amorphous Zr55Si37La8 oxynitride with 21% N by r2SCAN+rVV10 (remark: a learned potential made the glass) => density 4.671 g/cm³, Young's modulus 122 GPa, mean coordination of the cations 5.52, mean bond length 2.069 Å, formation energy -2.97 eV/atom
a-Sn0.5Si0.3Ge0.2O2 by r²SCAN (remark: a learned potential made the glass) => static dielectric constant 9.49
amorphous Si95La5 oxynitride with 20% N by HSE06 (remark: a learned potential made the glass) => calculated gap with tail states 4.66 eV
a-La2O3-SiO2-HfO2-ZrO2 (24.3 mol% SiO2, 20 mol% HfO2 and 12.9 mol% ZrO2, balance La2O3) by r2SCAN with HSE06's shift (remark: a learned potential made the glass) => calculated Tauc gap 5.52 eV, refractive index at 633 nm 1.998
a-HfO2-SiO2-Ta2O5 (31.1 mol% SiO2 and 11.1 mol% Ta2O5, balance HfO2) by r2SCAN with HSE06's shift (remark: a learned potential made the glass) => calculated Tauc gap 5.29 eV, refractive index at 633 nm 1.906
a-Al2O3-GeO2-SiO2 (38.3 mol% GeO2 and 19.9 mol% SiO2, balance Al2O3) by r2SCAN+rVV10 (remark: a learned potential made the glass) => density 3.487 g/cm³, Young's modulus 124 GPa, mean coordination of the cations 4.59, mean bond length 1.791 Å, formation energy -2.71 eV/atom
a-Se50Te35Ge15 by r2SCAN with HSE06's shift (remark: a learned potential made the glass; this method failed a lab check: Tauc gap, between like materials) => calculated Tauc gap 1.06 eV
a-As47Se29.5Te12Ge11.5 by HSE06 (remark: a learned potential made the glass) => calculated gap without tail states 1.77 eV